Relaxed structures from a DFT study of the reaction Ge-O + HCl → Ge-Cl + H-O of one molecule with one Ge-O bond in amorphous GeO2

They can include metastable forms, forms that only their symmetry keeps from distorting, and reference structures, such as a clean host or a free molecule. Many lattices were held, and may come from another functional. Learned potentials proposed many of the starting structures, and made any amorphous part.

A cell of the film with the gas or its products, at a minimum along the reaction's path (1 Cl, 36 Ge, 1 H and 72 O atoms), relaxed in r2SCAN+rVV10:
110
Lattice="11.4426 -0.0676 -0.373 -0.0677 12.4195 0.459 -0.3731 0.459 12.6983" pbc="T T T"
Ge 0.837 6.289 0.24
O 9.995 8.068 0.735
Ge 9.773 11.624 0.723
Ge 11.025 1.803 0.895
O 3.04 10.239 0.862
O 1.017 2.83 0.958
O 9.593 2.84 1.025
Ge 6.859 0.137 1.23
O 5.925 7.011 1.308
Ge 7.373 6.035 1.46
O 6.72 1.808 1.718
O 10.958 10.776 1.713
O 8.55 12.412 1.711
Ge 8.092 2.869 1.931
O 7.205 4.355 1.851
O 0.797 6.109 2.008
O 1.538 8.722 2.258
O 11.295 0.946 2.449
Ge 9.358 8.184 2.364
O 8.568 9.733 2.495
Ge 2.675 10.004 2.575
O 8.25 6.881 2.703
O 6.21 11.369 2.834
Ge 0.808 7.434 3.17
O 10.724 7.968 3.429
O 4.042 9.4 3.45
O 1.961 11.4 3.373
Ge 0.223 11.715 3.452
Ge 7.384 10.341 3.642
H 9.469 2.143 3.702
O 8.541 2.454 3.661
Cl 10.048 4.753 3.677
O 6.638 8.948 4.333
O 7.063 4.921 4.608
O 4.942 6.787 4.65
O 1.833 7.265 4.577
Ge 4.972 8.545 4.639
O 11.092 10.956 4.579
O 8.204 11.29 4.852
Ge 8.436 3.922 5.096
O 11.038 2.624 5.693
Ge 6.137 5.966 5.655
Ge 9.724 11.087 5.683
O 7.571 2.578 5.916
O 0.98 5.09 6.071
O 1.236 0.445 6.235
Ge 1.309 6.791 6.187
O 4.668 9.128 6.263
O 7.211 7.129 6.417
Ge 11.068 4.218 6.481
O 9.35 4.625 6.48
Ge 11.216 1.106 6.557
O 9.766 12.551 6.624
O -0.215 7.495 6.662
O 9.674 9.731 6.779
O 5.295 5.094 6.933
O 2.145 10.068 6.992
O 4.878 2.259 7.221
O 2.628 7.257 7.244
Ge 6.655 2.177 7.316
Ge 3.359 8.844 7.375
Ge 10.477 8.373 7.535
O 7.005 0.477 7.597
Ge 1.972 11.666 7.689
Ge 7.532 7.381 8.12
O 11.138 1.479 8.278
O 9.264 7.381 8.305
O 3.496 12.283 8.258
Ge 3.805 1.513 8.388
O 2.339 2.459 8.472
O 0.159 4.305 8.537
O 6.945 3.36 8.608
Ge 5.88 4.769 8.563
O 6.819 8.908 8.592
O 3.963 8.937 9.01
O 0.785 11.525 8.974
Ge 0.781 2.813 9.211
O 6.801 6.152 9.153
O 0.186 8.777 9.194
O 8.607 11.13 9.48
O 4.456 4.501 9.572
Ge 7.128 12.06 9.571
Ge 5.532 9.31 9.706
O 4.398 1.332 10.026
O 5.763 11.026 9.996
Ge 0.659 10.203 10.101
O 7.274 0.911 10.336
O 8.794 8.608 10.795
O 0.657 2.957 10.935
O 2.201 10.075 10.916
Ge 9.236 10.305 10.887
O 10.946 10.631 10.951
Ge 5.784 1.467 11.078
Ge 4.564 4.23 11.317
O 5.637 8.508 11.262
O 5.93 3.145 11.594
O 10.341 6.287 11.857
O 3.188 3.402 12.036
O 4.901 5.745 12.068
Ge 9.094 7.482 12.11
Ge 1.49 3.822 12.206
O 1.54 5.574 12.207
O 10.372 1.056 12.335
O 8.542 11.07 12.304
Ge 4.832 7.451 12.401
O 0.67 8.405 12.388
O 7.668 6.576 12.522
Ge 2.167 9.349 12.521
O 3.212 7.966 12.724
O 5.488 12.823 12.925

A cell of the film after the reaction (1 Cl, 36 Ge, 1 H and 72 O atoms), relaxed in r2SCAN+rVV10:
110
Lattice="11.4426 -0.0676 -0.373 -0.0677 12.4195 0.459 -0.3731 0.459 12.6983" pbc="T T T"
Ge 0.842 6.268 0.221
Ge 9.796 11.614 0.714
O 9.995 8.05 0.752
Ge 11.017 1.799 0.917
O 0.978 2.864 0.946
O 3.06 10.215 0.856
O 9.561 2.806 1.046
Ge 6.871 0.099 1.202
O 5.916 7.019 1.316
Ge 7.357 6.027 1.461
O 10.992 10.763 1.685
O 8.557 12.364 1.711
O 6.73 1.749 1.762
O 7.159 4.339 1.809
Ge 8.069 2.869 1.951
O 0.835 6.08 1.989
O 1.559 8.699 2.239
Ge 9.37 8.14 2.387
O 8.619 9.705 2.548
Ge 2.707 9.972 2.572
O 8.236 6.858 2.717
O -0.066 0.993 2.801
O 6.217 11.326 2.8
Ge 0.839 7.404 3.151
O 10.747 7.894 3.428
O 4.084 9.355 3.421
O 1.99 11.352 3.39
Ge 0.254 11.696 3.433
Cl 10.016 4.646 3.591
Ge 7.403 10.34 3.641
O 8.394 2.487 3.711
H 7.808 1.796 4.082
O 6.667 8.971 4.387
O 7.073 4.906 4.646
O 1.863 7.267 4.563
O 11.087 10.943 4.552
O 4.97 6.79 4.672
Ge 4.999 8.548 4.655
O 8.204 11.366 4.811
Ge 8.475 3.92 5.085
O 11.101 2.652 5.701
Ge 6.157 5.965 5.68
Ge 9.722 11.119 5.652
O 7.63 2.562 5.961
O 0.969 5.13 6.059
O 1.236 0.429 6.212
Ge 1.314 6.826 6.176
O 4.66 9.159 6.26
O 7.222 7.137 6.435
Ge 11.23 1.12 6.533
Ge 11.099 4.229 6.5
O 9.387 4.654 6.452
O -0.199 7.557 6.64
O 9.776 12.563 6.62
O 9.63 9.745 6.726
O 5.311 5.102 6.964
O 2.135 10.068 7.008
O 4.908 2.276 7.218
O 2.637 7.266 7.238
Ge 6.681 2.176 7.351
Ge 3.362 8.853 7.379
Ge 10.468 8.42 7.508
O 7.005 0.467 7.606
Ge 1.987 11.677 7.682
Ge 7.547 7.388 8.137
O 3.53 12.295 8.203
O 11.135 1.485 8.258
O 9.28 7.409 8.296
Ge 3.821 1.515 8.364
O 2.342 2.442 8.441
O 6.965 3.364 8.636
O 0.191 4.314 8.555
Ge 5.896 4.774 8.591
O 6.82 8.907 8.61
O 3.966 8.941 9.014
O 0.844 11.58 9.009
Ge 0.792 2.798 9.203
O 6.831 6.15 9.174
O 0.171 8.841 9.167
O 8.617 11.113 9.478
O 4.472 4.498 9.596
Ge 7.139 12.043 9.577
Ge 5.53 9.306 9.72
O 4.408 1.331 10.005
O 5.769 11.021 10.012
Ge 0.675 10.236 10.101
O 7.285 0.906 10.331
O 8.814 8.597 10.802
O 0.69 2.905 10.929
O 2.207 10.058 10.921
Ge 9.254 10.293 10.888
O 10.959 10.648 10.955
Ge 5.789 1.458 11.064
Ge 4.567 4.218 11.342
O 5.625 8.501 11.273
O 5.929 3.126 11.612
O 10.332 6.266 11.868
O 3.189 3.395 12.062
O 4.915 5.732 12.091
Ge 9.096 7.472 12.122
Ge 1.484 3.807 12.2
O 1.529 5.559 12.155
O 10.362 1.069 12.335
O 8.555 11.059 12.301
Ge 4.82 7.441 12.41
O 0.655 8.392 12.38
O 7.66 6.581 12.528
Ge 2.156 9.329 12.524
O 3.189 7.931 12.713
O 5.489 12.805 12.904

A cell of the film after the gas was taken out (36 Ge and 72 O atoms), relaxed in r2SCAN+rVV10:
108
Lattice="11.4426 -0.0676 -0.373 -0.0677 12.4195 0.459 -0.3731 0.459 12.6983" pbc="T T T"
O 5.942 0.091 -0.013
Ge 0.868 6.282 0.232
O 3.608 7.597 0.169
O 9.991 7.996 0.73
Ge 9.78 11.561 0.747
O 2.981 10.322 0.839
Ge 11 1.766 0.896
O 0.964 2.807 0.867
O 9.562 2.777 1.037
O 6.023 7.021 1.321
Ge 6.932 0.136 1.427
Ge 7.384 5.912 1.377
O 7.098 4.23 1.637
O 10.975 10.72 1.728
O 8.598 12.283 1.816
O 0.885 6.093 2.002
Ge 8.175 2.928 2.113
O 6.935 1.687 2.228
O 1.52 8.751 2.184
Ge 9.38 7.988 2.376
O 8.444 6.527 2.633
O 8.565 9.512 2.564
Ge 2.664 10.026 2.553
O -0.059 0.987 2.793
O 6.233 11.247 2.862
Ge 0.883 7.441 3.131
O 4.052 9.351 3.339
O 10.758 7.793 3.428
O 1.959 11.359 3.442
Ge 0.219 11.688 3.46
O 8.924 3.235 3.667
Ge 7.376 10.185 3.665
O 6.566 8.809 4.328
O 1.898 7.462 4.564
Ge 4.871 8.536 4.631
O 11.057 10.919 4.575
O 6.872 4.92 4.656
O 4.764 6.783 4.734
O 8.151 11.143 4.896
Ge 8.153 3.813 5.118
O 11.237 2.645 5.498
O 0.761 5.285 5.69
Ge 5.979 5.98 5.716
Ge 9.701 11.103 5.684
O 7.386 2.424 5.867
O 9.801 0.229 6.035
O 9.352 4.64 6.117
Ge 1.257 6.908 6.112
O 1.238 0.403 6.243
Ge 11.069 4.231 6.219
O 4.541 9.204 6.219
Ge 11.213 1.16 6.424
O 7.093 7.119 6.45
O -0.223 7.652 6.64
O 9.701 9.862 6.914
O 5.187 5.086 7.005
O 2.055 10.039 7.128
O 2.57 7.238 7.232
O 4.799 2.204 7.329
Ge 6.563 2.104 7.363
Ge 3.307 8.828 7.395
Ge 10.454 8.432 7.57
O 6.972 0.437 7.691
Ge 1.902 11.656 7.78
O 11.066 1.612 8.126
Ge 7.501 7.377 8.133
O 9.237 7.364 8.231
O 0.212 4.407 8.256
O 3.416 12.246 8.406
Ge 3.746 1.473 8.526
O 6.957 3.371 8.542
O 2.322 2.474 8.562
Ge 5.859 4.76 8.6
O 6.81 8.905 8.628
O 3.963 8.857 9.011
O 0.687 11.56 9.043
Ge 0.713 2.932 9.086
O 6.81 6.128 9.172
O 0.117 8.776 9.28
O 4.458 4.495 9.625
O 8.566 11.123 9.558
Ge 5.506 9.279 9.732
Ge 7.08 12.035 9.677
O 4.388 1.289 10.144
O 5.713 10.99 10.065
Ge 0.615 10.215 10.152
O 7.222 0.883 10.445
O 0.504 3.176 10.791
O 8.827 8.563 10.78
O 2.185 10.076 10.918
Ge 9.218 10.267 10.937
O 10.922 10.63 11.028
Ge 5.761 1.485 11.212
O 5.612 8.458 11.274
Ge 4.512 4.239 11.372
O 5.894 3.18 11.667
O 10.373 6.238 11.869
O 3.105 3.356 11.956
Ge 1.421 3.836 12.129
Ge 9.106 7.422 12.088
O 1.582 5.582 12.2
O 4.769 5.751 12.162
O 10.333 1.009 12.337
O 7.662 6.522 12.433
O 0.683 8.389 12.354
O 8.51 10.997 12.363
Ge 4.811 7.466 12.467
Ge 2.144 9.384 12.542

A cell of the film with the gas or its products, at a minimum along the reaction's path (1 Cl, 36 Ge, 1 H and 72 O atoms), relaxed in r2SCAN+rVV10:
110
Lattice="11.9924 -0.0531 -0.4534 -0.0619 13.0124 -0.0189 -0.4539 0.0146 11.75" pbc="T T T"
O 10.153 2.939 -0.331
Ge 10.469 12.747 -0.279
O 6.178 6.522 0.136
Ge 1.019 11.454 0.127
O 6.063 2.468 0.327
Ge 11.727 3.303 0.384
O 11.678 0.775 0.626
O 11.634 5.079 0.567
O 4.763 12.866 0.554
O 9.074 12.642 0.772
O 8.773 5.524 0.987
O 4.39 10.118 1.035
Ge 8.378 11.042 0.998
Ge 10.399 5.746 1.63
Ge 5.188 11.559 1.616
O 4.133 4.296 1.75
Ge 5.502 3.157 1.823
O 10.603 7.458 1.934
O 9.593 10.123 1.86
O 6.881 11.188 1.883
O 1.195 11.712 1.859
O 2.475 1.148 2.089
Ge 0.888 0.387 2.296
O 6.837 4.137 2.415
O 0.019 2.828 2.515
Ge 9.584 8.627 2.759
O 7.878 8.211 2.887
O 5.078 1.907 3.012
O 4.464 12.12 3.11
Ge 3.799 0.724 3.201
O 10.459 4.882 3.171
Ge 3.692 4.797 3.374
Ge 11.193 3.309 3.518
O 3.077 6.431 3.559
O 5.298 8.065 3.943
O 0.34 0.471 3.955
O 9.892 2.248 4.045
O 2.591 3.561 3.956
Ge 6.745 4.595 4.118
Ge 6.98 7.767 4.335
O 10.278 8.969 4.322
O 5.044 4.737 4.504
O 7.502 6.099 4.614
O 3.073 0.655 4.816
Ge 3.86 7.456 4.769
O 1.504 11.154 4.766
O 7.421 3.231 4.942
Ge 1.457 12.868 5.098
O 2.624 8.62 5.202
O 0.242 3.286 5.382
Ge 9.046 2.844 5.455
Ge 1.936 3.657 5.572
O 7.417 8.781 5.704
Ge 11.024 8.355 5.767
O -0.173 6.854 6.036
Ge 1.811 9.951 5.996
O 9.941 4.221 6.117
O 2.146 5.314 6.086
O 4.472 6.741 6.268
O 0.995 0.327 6.713
O 0.277 9.519 6.73
O 8.67 1.74 6.763
O 2.647 2.696 6.833
Ge 1.037 6.184 7.115
O 9.859 8.148 7.055
Ge 8.127 8.332 7.242
O 2.627 10.855 7.245
O 5.96 1.371 7.257
O 7.169 4.13 7.412
Ge 2.015 1.33 7.733
Ge 7.31 2.384 7.707
Ge 10.603 4.399 7.742
O 7.239 6.922 7.814
Ge 3.877 7.318 7.806
O 4.536 8.941 7.845
O 2.104 7.316 7.95
O 5.316 11.632 7.918
O 0.243 5.076 8.223
Ge 5.106 0.305 8.345
Ge 3.995 10.532 8.288
O 3.366 0.433 8.37
Ge 7.79 5.394 8.453
O 7.902 9.512 8.522
O 10.592 2.905 8.647
O 9.536 5.5 8.602
Cl 4.566 3.625 9.015
O 1.085 1.872 9.092
O 4.6 6.511 9.19
O 7.803 2.345 9.395
Ge 9.493 2.231 9.828
H 5.483 4.165 9.761
O 9.86 0.524 9.946
O 5.653 0.599 9.981
O 3.561 10.785 9.965
O 7.187 5.12 10.085
Ge 7.448 9.13 10.169
O 5.719 8.928 10.378
Ge 4.82 7.437 10.672
Ge 1.469 1.585 10.782
O 8.229 7.689 10.842
O 1.194 12.867 10.994
O 3.132 2.002 11.078
O 3.238 8.031 11.11
O 7.819 10.568 11.069
O 10.83 11.247 11.111
Ge 4.671 1.222 11.274
Ge 3.066 9.77 11.309
Ge 7.415 6.231 11.438
O 1.334 9.981 11.437
O 0.624 2.905 11.588

A cell of the film after the reaction (1 Cl, 36 Ge, 1 H and 72 O atoms), relaxed in r2SCAN+rVV10:
110
Lattice="11.9924 -0.0531 -0.4534 -0.0619 13.0124 -0.0189 -0.4539 0.0146 11.75" pbc="T T T"
Ge 10.524 12.784 -0.378
Ge 7.887 6.179 -0.09
O 6.148 6.382 0.143
O 6.005 2.64 0.231
Ge 1.087 11.525 0.19
Ge 11.739 3.316 0.327
O 4.849 0 0.54
O 11.687 0.855 0.534
O 11.613 5.09 0.55
O 9.113 12.646 0.638
Ge 8.41 11.063 0.934
O 4.467 10.238 1.109
O 8.801 5.551 1.229
Ge 5.247 11.716 1.597
Ge 5.387 3.291 1.735
Ge 10.489 5.773 1.723
O 3.983 4.384 1.76
O 9.575 10.121 1.837
O 6.941 11.346 1.831
O 1.175 11.855 1.91
O 2.479 1.271 2.047
O 10.615 7.496 2.024
Ge 0.866 0.556 2.273
O 6.699 4.327 2.263
O 0.09 2.818 2.457
Ge 9.519 8.653 2.781
O 5.056 2.03 2.937
O 7.801 8.264 2.905
O 4.521 12.271 3.087
Ge 3.786 0.838 3.174
O 10.693 4.9 3.232
Ge 3.669 4.848 3.433
Ge 11.31 3.266 3.518
O 2.998 6.449 3.675
O 0.325 0.54 3.938
O 9.965 2.231 3.928
Ge 6.757 4.602 4.009
O 5.248 8.032 3.998
O 2.632 3.582 4.055
Ge 6.939 7.733 4.356
O 10.108 9.016 4.381
O 5.079 4.781 4.492
O 7.492 3.144 4.563
O 7.539 6.076 4.55
O 3.043 0.696 4.776
O 1.458 11.166 4.833
Ge 3.8 7.493 4.856
Ge 1.431 12.894 5.067
Ge 9.048 2.825 5.304
O 2.599 8.696 5.275
O 0.317 3.151 5.399
Ge 1.968 3.634 5.67
Ge 10.908 8.31 5.754
O 7.33 8.6 5.829
O 9.977 4.194 5.944
O -0.133 6.928 5.86
Ge 1.684 9.959 6.083
O 2.067 5.271 6.251
O 4.36 6.73 6.35
O 8.686 1.578 6.497
O 0.996 0.331 6.694
O 0.111 9.53 6.75
O 2.709 2.675 6.914
O 7.437 3.903 7.014
O 9.766 7.79 6.993
Ge 0.896 6.238 7.106
O 5.982 1.203 7.16
Ge 8.04 7.996 7.319
O 2.474 10.793 7.401
Ge 7.373 2.197 7.511
Ge 10.363 4.486 7.64
Ge 2.008 1.299 7.744
Ge 3.727 7.322 7.873
O 1.953 7.39 7.936
O 4.464 8.909 7.932
O 6.97 6.719 7.952
O 5.255 11.559 7.958
O -0.078 5.346 8.249
Ge 5.089 0.249 8.318
O 3.352 0.38 8.374
Ge 7.35 5.042 8.393
Ge 3.909 10.498 8.357
O 10.59 2.947 8.466
O 9.133 5.344 8.538
O 7.957 9.236 8.567
Cl 5.321 4.016 8.782
O 1.009 1.784 9.076
O 7.872 2.32 9.21
O 4.298 6.509 9.319
Ge 9.566 2.252 9.686
O 9.936 0.546 9.837
O 5.676 0.698 9.911
O 3.588 10.752 10.058
Ge 7.451 9.003 10.215
O 7.433 4.888 10.388
O 5.725 8.821 10.443
H 6.795 4.173 10.622
Ge 1.5 1.625 10.751
O 3.179 2.121 10.822
Ge 4.758 7.385 10.76
O 8.227 7.588 10.964
O 7.827 10.485 11.038
O 10.922 11.299 11.065
O 1.341 12.915 11.074
Ge 4.684 1.329 11.192
O 9.74 2.984 11.285
O 3.267 8.041 11.383
Ge 3.107 9.788 11.441
O 0.674 2.961 11.552
O 1.383 10.02 11.588
